Calculated properties

## CaAg₂BiSb (space group P4/nmm)
r2SCAN+rVV10 results
formation energy from the elements: -0.36 eV/atom

## Zr₄ZnSn (space group P4/mcc)
r2SCAN results
plasma energy: 2.84 eV
root mean square (RMS) electron velocity on the Fermi surface: 2.59 ×10⁵ m/s
bulk resistivity × electron mean free path: 17.0 ×10⁻¹⁶ Ω m²
smallest principal plasma frequency: 2.60 eV
largest principal value of ωp: 3.28 eV
electrical resistivity times electron mean free path (ρ·λ) for transport along the best axis: 13.9 ×10⁻¹⁶ Ω m²

## AgCrS₂ (space group P6₃/mmc)
r2SCAN shifted to the HSE06 gap results
zero-frequency electronic refractive index: 2.80
clamped-ion dielectric permittivity ε(∞): 7.83
n(589 nm): 3.14
Δn (long-wavelength limit): 0.085
birefringence Δn at 589 nm: 0.050
photon energy at which the direct absorption coefficient reaches 1 μm⁻¹: 2.52 eV

## Sc₄Rh₂PdZn (space group R3̄m)
r2SCAN results
reflectivity at 450 nm: 30 %
reflectivity at 550 nm: 42 %
reflectivity at 633 nm: 46 %
reflectivity at 650 nm: 47 %

## AuSb2H4F16 (space group P-1)
r2SCAN+rVV10 results
μ0M: 0.042 T

## NiPt₂Cu₂ (space group C2/m)
r2SCAN results
d(log moment)/d(log volume): 1.01
bulk modulus B: 206 GPa

## BaPt2Sn (space group Pnma)
r2SCAN results
shortest Pt–Sn distance: 2.63 Å
shortest Ba–Pt distance: 3.34 Å

## Ca₂AgIn₅ (space group Cmcm)
r2SCAN results
plasma energy: 3.56 eV
root mean square (RMS) electron velocity on the Fermi surface: 5.84 ×10⁵ m/s
bulk resistivity × electron mean free path: 24.6 ×10⁻¹⁶ Ω m²
smallest principal plasma frequency: 2.41 eV
largest principal value of ωp: 4.25 eV
electrical resistivity times electron mean free path (ρ·λ) for transport along the best axis: 18.3 ×10⁻¹⁶ Ω m²